{"formula": "Eu1 Mg1 Pb1", "sg": "No. 62", "xc": "DFT-r2SCAN", "density [g cm⁻³]": 7.29, "decomposition energy ΔE_d (compound minus competing phases) [meV/atom]": -121, "cohesive energy [eV atom⁻¹]": 2.83, "Fermi-level density of states [per eV per atom]": 0.28}
{"formula": "Mg1 Mn1 Te2", "sg": "No. 58", "xc": "r²SCAN+rVV10", "density [g cm⁻³]": 5.51, "decomposition energy ΔE_d (compound minus competing phases) [meV/atom]": 31, "cohesive energy [eV atom⁻¹]": 3.33}
{"formula": "Pr2NCl3", "sg": "Ibam", "xc": "DFT-PBE", "density [g cm⁻³]": 4.50, "decomposition energy ΔE_d (compound minus competing phases) [meV/atom]": 9}
{"formula": "Ba1 O3 Si1", "sg": "No. 19", "measured": "density = 4.399 g/cm³ (orthorhombic, 298 K)", "xc": "DFT-r2SCAN", "density [g cm⁻³]": 4.41, "decomposition energy ΔE_d (compound minus competing phases) [meV/atom]": 15, "cohesive energy [eV atom⁻¹]": 6.27}